Computed values

crystal, space group, case, method, remark, result
ZrIr5P, P4/mmm, "Nb substituting for Zr, 1 in 4", r²SCAN, -, density of electronic states g(E) within roughly 0.4 eV on either side of the Fermi level 0.487 states/eV per atom
ordered W1.5Mo1.5Pt, P-4m2, -, r²SCAN, -, density of electronic states g(E) within roughly 0.4 eV on either side of the Fermi level 0.744 states/eV per atom
Zr5Pb3O, P6_3/mcm, "point defect N_O, 1 out of 4", GGA-PBEsol, -, density of electronic states g(E) within roughly 0.4 eV on either side of the Fermi level 0.561 states/eV per atom
VPd3Te8, C2/m, "point defect Br_Te (site 1 of 3), 1 out of 24", GGA-PBEsol, not the ground state, density of electronic states g(E) within roughly 0.4 eV on either side of the Fermi level 0.571 states/eV per atom; spin polarization ratio near the Fermi energy 19.26 %; total spin moment m_s of the cell 5.215 μB; largest single-site spin moment (m_max) 1.758 μB
MoSiC2, R3m, "neutral point defect Si_i, cell size N_atoms = 28", DFT-LDA, "doubtful: the average over energy may be far from the value at the Fermi level itself, and can even change the other way", density of electronic states g(E) within roughly 0.4 eV on either side of the Fermi level 0.449 states/eV per atom
Ti3CN2, P4/nmm, "neutral point defect V_Ti (next to 6 N), cell size N_atoms = 48", optB88-vdW, -, density of electronic states g(E) within roughly 0.4 eV on either side of the Fermi level 0.319 states/eV per atom
HfSnS3Te, P3m1, "point defect P_S (site 1 of 3), 1 out of 12", SCAN+rVV10, -, density of electronic states g(E) within roughly 0.4 eV on either side of the Fermi level 0.257 states/eV per atom
La6SnO12, R-3, "neutral point defect O_i, cell size N_atoms = 38", GGA-PBEsol, -, density of electronic states g(E) within roughly 0.4 eV on either side of the Fermi level 0.809 states/eV per atom
Au4In, C2/m, "neutral point defect In_Au, cell size N_atoms = 30", SCAN+rVV10, -, density of electronic states g(E) within roughly 0.4 eV on either side of the Fermi level 0.255 states/eV per atom
Cu2HfP2, P-3m1, -, DFT-LDA, -, density of electronic states g(E) within roughly 0.4 eV on either side of the Fermi level 0.166 states/eV per atom
In2Au4SbBi, I4/mmm, "neutral point defect Au_Sb, cell size N_atoms = 32", r²SCAN, -, density of electronic states g(E) within roughly 0.4 eV on either side of the Fermi level 0.397 states/eV per atom
Ti3MnCo4, Im-3m, -, GGA-PBEsol, -, density of electronic states g(E) within roughly 0.4 eV on either side of the Fermi level 0.974 states/eV per atom; spin polarization ratio near the Fermi energy -2.41 %; largest single-site spin moment (m_max) 2.958 μB; mixing energy relative to TiCo and MnCo in the Pm-3m structure -39.17 meV per atom
Co2PtNi2Al5, P4mm, "neutral Al vacancy (next to 4 Co and 4 Ni), 40-atom cell", r²SCAN, -, density of electronic states g(E) within roughly 0.4 eV on either side of the Fermi level 0.415 states/eV per atom
Sc3AsTe3, P2_1/m, "neutral point defect V_Sc (next to 1 As and 5 Te), cell size N_atoms = 28", r2SCAN+D3(BJ), -, density of electronic states g(E) within roughly 0.4 eV on either side of the Fermi level 0.322 states/eV per atom
Cr3W3B8, P-1, -, BEEF-vdW, -, density of electronic states g(E) within roughly 0.4 eV on either side of the Fermi level 0.531 states/eV per atom; spin polarization ratio near the Fermi energy 1.63 %; largest single-site spin moment (m_max) 0.579 μB
trimanganese silicide, Fm-3m, "point defect Re_Mn (next to 4 Mn and 4 Si), 1 out of 24", GGA-PBEsol, doubtful, density of electronic states g(E) within roughly 0.4 eV on either side of the Fermi level 0.948 states/eV per atom; spin polarization ratio near the Fermi energy 62.17 %; total spin moment m_s of the cell 8.958 μB; largest single-site spin moment (m_max) 2.255 μB
Ta2W4CN5, P3m1, "neutral point defect V_N (site 5 of 5), cell size N_atoms = 48", HSE, -, density of electronic states g(E) within roughly 0.4 eV on either side of the Fermi level 0.318 states/eV per atom
Zr3Co2In3, P31m, "neutral N interstitial, 24-atom cell", GGA-PBEsol, -, density of electronic states g(E) within roughly 0.4 eV on either side of the Fermi level 0.607 states/eV per atom
MgCd5Y3Ag3, Imm2, -, r²SCAN, -, density of electronic states g(E) within roughly 0.4 eV on either side of the Fermi level 0.405 states/eV per atom; polycrystalline shear modulus in the Voigt-Reuss-Hill approximation 24.62 GPa; Hill Young's modulus E_H 66.03 GPa; mixing energy relative to Mg2YAg and Cd2YAg in the F-43m structure 5.908 meV per atom; Poisson's ratio (Voigt–Reuss–Hill average) 0.341; v_L (polycrystal) 3.683 km/s
Ti3NSe, Cmcm, -, r2SCAN+SOC, -, density of electronic states g(E) within roughly 0.4 eV on either side of the Fermi level 0.595 states/eV per atom
Hf2PdSb3, P-4m2, "point defect Au_Pd, 1 out of 4", HSE, -, density of electronic states g(E) within roughly 0.4 eV on either side of the Fermi level 0.371 states/eV per atom
HfSeTe, P3m1, -, HSE06+D3(BJ), -, density of electronic states g(E) within roughly 0.4 eV on either side of the Fermi level 0.130 states/eV per atom
Co4Pd3Ni3, Cm, "point defect Cu_Ni (next to 5 Co, 4 Ni and 3 Pd), 1 out of 9", r²SCAN, -, density of electronic states g(E) within roughly 0.4 eV on either side of the Fermi level 0.943 states/eV per atom; spin polarization ratio near the Fermi energy -71.56 %; total spin moment m_s of the cell 32.18 μB; largest single-site spin moment (m_max) 2.111 μB
ordered Hf2CSi0.5Ge0.5, P-6m2, "neutral point defect Ge_C, cell size N_atoms = 32", HSE, -, density of electronic states g(E) within roughly 0.4 eV on either side of the Fermi level 0.300 states/eV per atom
AgGa2Al5, C2/m, "neutral point defect Ag_Al (site 4 of 4), cell size N_atoms = 32", HSE, -, density of electronic states g(E) within roughly 0.4 eV on either side of the Fermi level 0.302 states/eV per atom
CaNiGa4, Pmma, "neutral Ca interstitial, 24-atom cell", r²SCAN, -, density of electronic states g(E) within roughly 0.4 eV on either side of the Fermi level 0.318 states/eV per atom
FeRhNi2, P4/mmm, -, GGA-PBEsol, -, density of electronic states g(E) within roughly 0.4 eV on either side of the Fermi level 1.007 states/eV per atom; spin polarization ratio near the Fermi energy -14.05 %; largest single-site spin moment (m_max) 2.905 μB
Ta3RhPt2, P4/mmm, -, MS0, -, density of electronic states g(E) within roughly 0.4 eV on either side of the Fermi level 0.587 states/eV per atom
Cr8Ru, I4/mmm, -, GGA-PBEsol, -, density of electronic states g(E) within roughly 0.4 eV on either side of the Fermi level 0.979 states/eV per atom
Ru4Pt, P6_3/mmc, "point defect Au_Pt, x_Au = 25%", GGA-PBEsol, -, density of electronic states g(E) within roughly 0.4 eV on either side of the Fermi level 0.920 states/eV per atom
Fe11RuSi2, R3m, large pair separation, r²SCAN, -, density of electronic states g(E) within roughly 0.4 eV on either side of the Fermi level 0.611 states/eV per atom; spin polarization ratio near the Fermi energy -31.63 %; total spin moment m_s of the cell 57.21 μB; largest single-site spin moment (m_max) 2.759 μB; energy change ΔE on forming the pair from isolated defects -0.485 eV
YScSb2, P-3m1, "neutral point defect Sb_i, cell size N_atoms = 36", mBEEF, -, density of electronic states g(E) within roughly 0.4 eV on either side of the Fermi level 0.242 states/eV per atom